compound	symmetry	system	theory	remark	nearest-neighbor distance of Se on the site nearest the fault plane [angstrom]	Se nearest-neighbour distance far from the fault plane [angstrom]	relaxation volume far from the fault [Å³]
silicon carbide	F-43m, cubic	Se substituting for Si at the (110) antiphase boundary, after shear displacement parallel to the boundary plane, starting from the ideal structure, defect charge q = 0	DFT-r2SCAN	the charge may not stay on the guest	1.936	1.955	6.3